formula, space group, system, method, result
monoclinic PbTi3O7, No. 11, -, DFT-HSE06, net magnetic moment μ 0.00 Bohr magnetons per atom
tetragonal Ca5Ni2Sb, No. 140, -, DFT-r2SCAN, ΔHf -0.41 eV atom⁻¹
cubic Mn2VGa, No. 225, (331) slab, DFT-r2SCAN, surface energy γ 1.91 J m-2
Ta4Nb7AsO28F4, Cmm2, (010) surface, DFT-r2SCAN, surface energy γ 0.53 J m-2
rhombohedral Sc3C2, No. 166, -, r²SCAN+D4, net magnetic moment μ 0.00 Bohr magnetons per atom
orthorhombic BiCuTe2, No. 62, neutral bismuth-site vacancy, r²SCAN+rVV10, total magnetic moment change ΔM upon vacancy formation 0.00 μ_B
tetragonal Th2Cu2Sn, No. 127, -, DFT-r2SCAN, bulk modulus B0 91 GPa
orthorhombic KNbO3, -, -, DFT-HSE06, theoretical Eg^dir 4.36 eV; theoretical band-gap energy (incl. SOC) 3.42 eV